Q: What does ωB97M-V//ωB97X-D3(BJ) give for gaseous AsH(CF3) (name: hydrido(trifluoromethyl)arsenic) (remark: not checked against measurements)?
A: The ionization energy without geometry relaxation is 9.78 eV, the IP_ad (cation rearranges during geometry optimization) is 8.77 eV, the EA_vert is 1.79 eV, the adiabatic electron affinity is 1.93 eV and the anion VDE is 2.02 eV.